Computed values

rutile TiO₂, Tc(Ti), charge +3, atom: Ti with 6 O at 1.83 to 2.14 Å, 3.6 Å from the defect
functional: PBEsol ΔSCF on r2SCAN geometries
remark: such values missed their lab check, which had only other elements
Ti 2p core-level shift relative to the perfect crystal: -0.12 eV

monoclinic ZrO2(010) between TiN(001) electrodes with 5.5 more O per nm², Ti atom (bonded to 3 O at 1.91 to 2.14 Å and 4 N at 2.07 to 2.58 Å; bonded to the added O; 0.4 Å outside the electrode's outer plane) at O on N's site (in the electrode's outer plane) in a stack
functional: r2SCAN ΔSCF
remark: atoms' shifts narrowly missed their lab check; one small model of the interface
defect-induced shift in the Ti 2p binding energy of the same atom: 0.04 eV

ZrHfO₄ in No. 7, Mg(Hf)-Ti(Hf) complex, polar orthorhombic phase, Hf and Zr in alternate (001) planes, charge -2, atom: Ti with 7 O at 1.80 to 2.46 Å, part of the defect
functional: HSE06 ΔSCF on r2SCAN geometries
remark: such values missed their lab check, which had only other elements
ΔEB(Ti 2p) relative to Ti_Hf (q = 0): -0.55 eV